Simulation summary

With LDA, we obtain for a neutral Cd-on-Hg antisite (site 2 of 3) in Cd2Hg3STe4 in #8 (30-atom supercell, referenced to the pure elements) (remark: doubtful: it includes the strain energy of another functional's geometry) a formation energy of -0.36 eV.
Calculations on a neutral Nb vacancy in NbPtCu in #187 (36-atom simulation cell) with r2SCAN+SOC yield a density of states within about 0.4 eV of the Fermi energy of 0.632 states/eV per atom.
Calculations on a neutral W-on-Ir antisite in Nb6WIr in Amm2 (32-atom cell, from the pure elements) with r2SCAN (remark: doubtful) yield a formation energy of 1.67 eV.
With SevenNet-0 (machine-learned potential), we obtain for KCd2F5 in #71 an arithmetic mean of the Voigt and Reuss shear moduli of 16.31 GPa, a polycrystalline Young's modulus (Hill) of 44.37 GPa, a ν (Hill average) of 0.360, a polycrystalline longitudinal elastic wave velocity vl of 3.945 km s⁻¹, a polycrystalline transverse sound velocity of 1.846 km s⁻¹ and a θD^el of 247.8 K.
With r2SCAN+SOC, we obtain for the (1 0 0) surface of LaY2In in #119 (9.5 Å thick film) (remark: doubtful: it includes the strain energy of another functional's geometry) a surface energy γ of 0.89 J/m2.
With PBEsol, we obtain for Ag4SiCO6 in #6 a cell volume per atom of 12.4 Å³/atom.
Calculations on AuCuSn2 in #148 with HSE06 yield a density of states within about 0.4 eV of the Fermi energy of 0.295 states/eV per atom.
With PBEsol, we obtain for Sn5Ge3Si4 in P3m1 a formation enthalpy of 0.14 eV atom⁻¹.